| crystal | symmetry | theory | result | observed |
|---|---|---|---|---|
| La2YScBi4 | P2/m | r2SCAN+rVV10 | unscreened plasma frequency 1.62 eV; root mean square (RMS) electron velocity on the Fermi surface 5.24 ×10⁵ m/s; bulk resistivity × electron mean free path 102 ×10⁻¹⁶ Ω m²; lowest Drude plasma frequency 1.55 eV; largest principal value of ωp 1.75 eV; ρλ product along the best axis 89.2 ×10⁻¹⁶ Ω m² | - |
| HgCdCl2 | R-3m | r2SCAN+rVV10 shifted to the HSE06 gap | calculated excess of the optical onset over the energy gap 1.19 eV; E_onset (direct absorption, α = 10/μm) 2.99 eV; α at 589 nm (direct transitions only) 0.00 per μm; ideal solar cell efficiency for a 0.5 μm thick absorber with direct absorption only 2.9 % | - |
| Y3PtAu2 | P4/mmm | r2SCAN meta-GGA | G-modulus 34.0 GPa; elastic modulus (E) 91.7 GPa; lateral contraction ratio ν 0.35; D_calc 10.6 g cm⁻³; hydrostatic bulk modulus 102 GPa; A^U 0.01 | - |
| RbCaCuH4 | P21/m, no. 11 | HSE06 hybrid DFT | calculated smallest direct gap 3.78 eV; calculated band-gap energy (incl. SOC) 3.69 eV | - |
| C14H16MnN2O6 | P21/c | r2SCAN+rVV10 shifted to the HSE06 gap | zero-frequency electronic refractive index 1.72; ε∞ 2.98; real part of the complex refractive index at 589 nm 1.76; long-wavelength Δn 0.270; birefringence Δn at 589 nm 0.294; Abbe coefficient 29 | - |
| Mn2NiP | I-4 | r2SCAN meta-GGA | average atomic basin volume of manganese from Bader analysis 11.1 Å³; average atomic basin volume of nickel from Bader analysis 12.6 Å³; average atomic basin volume of phosphorus from Bader analysis 16.2 Å³ | - |
| Na2MnV2S6 | C2/m | r2SCAN meta-GGA | number of electrons in occupied 3d states per Mn atom 5.2; manganese 3d band centre (filled states only, Fermi level at zero) -3.80 eV; number of electrons in occupied 3d states per V atom 3.6; vanadium 3d band centre (filled states only, Fermi level at zero) -2.07 eV; number of electrons in occupied 3p states per S atom 4.8; sulfur 3p band centre (filled states only, Fermi level at zero) -3.27 eV | - |
| PbPuF6 | R-3m | r2SCAN shifted to the HSE06 gap | ordinary refractive index at 589 nm 1.49; RI at 589 nm (along c) 1.51 | - |
| SrMgPd2Al | I-4m2, no. 119 | r2SCAN meta-GGA | calculated band gap Eg 0.0 eV | - |
| BaFeO3 | Cmcm, no. 63 | r2SCAN+U | antiferromagnetic transition temperature 31 K; magnetic transition temperature (MFA) 421 K; ΘCW -446 K | BaFeO3 (cubic perovskite, Pm-3m): Néel temperature 111 K (spin-spiral antiferromagnetic order) |
| NbFeRuAl | F-43m | r2SCAN shifted to the HSE06 gap | α at 589 nm (direct transitions only) 34 per μm; ideal solar cell efficiency for a 0.5 μm thick absorber with direct absorption only 24.4 % | - |
| CaAuF6 | P-1, no. 2 | r2SCAN meta-GGA | bulk modulus B 41 GPa | - |